PBEsol predicts that ZrNb$_{4}$Mn$_{5}$ in P4/mmm has a N(E) within ~0.2 eV of E$_{F}$ of 0.598 states/eV per atom, a Hill-averaged shear modulus G$_{H}$ of 86.10 GPa, a Hill Young's modulus E$_{H}$ of 228.6 GPa, a c$_{11}$ of 425.8 GPa, a c$_{12}$ of 122.5 GPa and a c$_{13}$ of 119.6 GPa.